Simulation summary

compound; symmetry; system; method; remark; result
(PH₄)Cl·3HF; R3; -; r2SCAN+rVV10; -; formation energy from the elements -0.95 eV/atom
Cu₂Pd₂O₃; I4₁/amd; temperature: 300; Boltzmann equation in PET-MAD, on a structure that the potential relaxed and DFT didn't; -; "lattice thermal conductivity (LTC) along the highest-LTC direction, MLFF-based BTE, 300 K 14.78 W/(m·K); smallest principal value of the MLIP-based BTE lattice thermal conductivity tensor at room temperature 10.55 W/(m·K); anisotropy factor κ_lat(max)/κ_lat(min) at room temperature from the BTE with MLIP force constants 1.40; isotopically pure mean κL at room temperature (MLIP, BTE) 14.02 W/(m·K); relative coherence contribution to the lattice thermal conductivity at room temperature (BTE, machine-learned potential) 3.00 %; four-phonon scattering fraction for heat-carrying phonons at room temperature (BTE, MLIP) 14.0 %"
Ni₃PtZn₄; Pmmm; -; r2SCAN meta-GGA; -; "ρ_calc 10.68 g/cm^3; energy above the convex hull of competing phases 15 meV atom⁻¹; cohesive energy Ec 3.53 eV/atom; N(EF) 0.27 per eV per atom"
(010) V₃N surface; Cmc2₁; -; r2SCAN meta-GGA; -; work function Φ 4.19 eV
Lu2W3O12; Pbcn; -; HSE06 hybrid DFT; -; theoretical min. direct gap 6.29 eV
Hf3ON3; Pm-3m; -; r2SCAN, for the best-conducting or the mean polarisation; -; lowest plasmon excitation energy (polarization-averaged or polarized along the best-conducting direction) 1.95 eV
RaTaNbSe4; Pm; -; Boltzmann equation in r2SCAN; without scattering by electrons; "anisotropy factor κ_lat(max)/κ_lat(min) at room temperature from the BTE with the r2SCAN meta-GGA 2.10; smallest principal value of the lattice thermal conductivity tensor at room temperature from the Boltzmann transport equation with r²SCAN 0.65 W/(m·K); average lattice thermal conductivity at room temperature from the Boltzmann transport equation with r2SCAN 1.09 W/(m·K)"
YTcB₂; Pnma; -; r2SCAN meta-GGA; -; "shear modulus 129 GPa; modulus of elasticity 316 GPa"
Hf₄C₃N; Pm-3m; -; r2SCAN meta-GGA; -; bulk modulus K 257 GPa
Zn4PdO5; P2/m; -; r2SCAN meta-GGA; -; magnetic moment 0.00 Bohr magnetons per atom
Mg₃Ti₅N₈; R-3m; -; r2SCAN meta-GGA; -; "ρ_calc 4.58 g/cm^3; energy above the convex hull of competing phases -5 meV atom⁻¹; cohesive energy Ec 5.85 eV/atom; N(EF) 0.19 per eV per atom"
La₄Bi₂O₃; P4₂/nnm; -; r2SCAN+rVV10; -; formation energy from the elements -2.63 eV/atom
Bi₂Te₃; P-3m1; temperature: 600, bands: hse06, carriers: holes, doping: 19; strained cells' stresses (r2SCAN+rVV10); -; P-wave modulus M as provided to AMSET 48 GPa
(102) alpha-GeS surface; -; -; r2SCAN+D4; -; surface energy γ 0.28 J/m²
(107) EuBe₈As₂P₄ surface; Immm; -; r2SCAN+rVV10; -; surface energy γ 0.70 J/m²
Li₂Zn₂Ga₂AsP₃; P-4m2; -; HSE06 hybrid DFT; -; formation energy from the elements -0.54 eV/atom
2H-WTe₂; -; temperature: 300; r2SCAN+rVV10; -; "largest eigenvalue of κ_lat (r2SCAN, phonon BTE, T = 300 K) 26.20 W/(m·K); isotropic average of the lattice thermal conductivity tensor at room temperature without isotopic disorder (phonon Boltzmann equation, r2SCAN meta-GGA) 18.77 W/(m·K); 4ph scattering rate Γ_4ph normalised by the total rate for heat-carrying modes at room temperature (BTE with r2SCAN force constants) 3.0 %; phonon MFP at 50% of cumulative κL at room temperature from the Boltzmann transport equation with r2SCAN 122.6 nm; κL along a at room temperature (BTE, r2SCAN) 26.20 W/(m·K); r2SCAN lattice thermal conductivity κL in the b direction at room temperature from the phonon Boltzmann equation 26.20 W/(m·K)"
CuNbMo₂Se₆; Cmc2₁; gap: HSE06, wavelength: 248, thickness: 500; an independent-particle absorption spectrum (r2SCAN, shifted to HSE06's gap); -; "theoretical blueshift of the optical absorption onset from the electronic band gap 0.32 eV; n(248 nm) 2.71; birefringence at 248 nm 1.292"
AgCu₂Sc₃Se₆; P31m; temperature: 300; Boltzmann equation in PET-MAD, on a structure that the potential relaxed and DFT didn't; -; "average κL at room temperature (MLIP, BTE) 1.03 W/(m·K); lattice thermal conductivity (LTC) along the highest-LTC direction, MLFF-based BTE, 300 K 1.16 W/(m·K); smallest principal value of the MLIP-based BTE lattice thermal conductivity tensor at room temperature 0.78 W/(m·K); anisotropy factor κ_lat(max)/κ_lat(min) at room temperature from the BTE with MLIP force constants 1.49; isotopically pure mean κL at room temperature (MLIP, BTE) 1.03 W/(m·K); mode-averaged relative phonon linewidth ⟨Γ/ω⟩ (MLFF + BTE, 300 K) 6.00 %"
W₂Mn₃Os; P6₃/mmc; -; r2SCAN meta-GGA; -; "shear modulus 133 GPa; modulus of elasticity 331 GPa"
YOF; Fm-3m; temperature: 300; Boltzmann equation in PET-MAD, on a structure that the potential relaxed and DFT didn't; -; "relative coherence contribution to the lattice thermal conductivity at room temperature (BTE, machine-learned potential) 15.71 %; four-phonon scattering fraction for heat-carrying phonons at room temperature (BTE, MLIP) 4.5 %; Λ at κ_cum/κL = 0.5 (MLP-based phonon BTE, 300 K) 20.3 nm; lattice thermal conductivity along the a axis at room temperature from the Boltzmann transport equation with a machine learning interatomic potential 5.31 W/(m·K); κ_lat along the b axis at room temperature from the phonon Boltzmann equation with a machine-learned potential 5.31 W/(m·K); lattice thermal conductivity κL in the c direction at room temperature from the phonon BTE with a machine learning interatomic potential 5.31 W/(m·K)"
(101) Ac₂Be₂O₅ surface; C2/c; -; r2SCAN meta-GGA; -; surface energy γ 1.21 J/m²
Cs₂BeTiO₄; F-43m; -; r2SCAN meta-GGA; -; bulk modulus K 92 GPa
(0001) Ca₂Cu₃Zn₁₄ surface; R-3m; -; r2SCAN meta-GGA; -; surface energy γ 1.12 J/m²
CaNiCo₂O₆; Cm; -; r2SCAN meta-GGA; -; average volume per atom 11.1 Å^3/atom
CaY₃Si₈; P6/mmm; -; DFT (PBEsol); -; magnetic moment 0.00 Bohr magnetons per atom
Li₅Al₁₀Nb₃V₂N₂₀; P2₁; -; r2SCAN meta-GGA; -; bulk modulus K 142 GPa
Si₁₆C₁₅N; I-43m; -; r2SCAN, for the best-conducting or the mean polarisation; -; lowest plasmon excitation energy (polarization-averaged or polarized along the best-conducting direction) 1.24 eV
LiHfFeAs; F-43m; -; HSE06 hybrid DFT; -; theoretical min. direct gap 2.56 eV
CsCuZnTiSe4; Ama2; -; HSEsol; -; average volume per atom 27.7 Å^3/atom
Y₂Zr₂N₃; C2/m; -; anisotropic Eliashberg theory in r2SCAN; -; r2SCAN superconducting critical temperature from the anisotropic Eliashberg equations with any spin–orbit coupling (SOC) correction applied 1.4 K
Ni₁₁GaGe₄Si₂O₂₄; P-3m1; double counting: following, bands: r2scan, kelvin: 600, wavelength: 5000; r2SCAN+DMFT at 600 K with no U on the anions; -; "paramagnetic gap from the DMFT optics calculation 0.0 eV; 5000 nm optical reflectivity within DMFT 71 %; α(5000 nm) from DMFT 16.8 per μm; optical spectral weight ratio SW_DMFT/SW_band (0.5 eV cutoff) 21 %; solar-weighted absorptance of a smooth, flat surface from dynamical mean-field theory 84 %; visible light transmittance of a 10 nm metal film (DMFT) 95 %"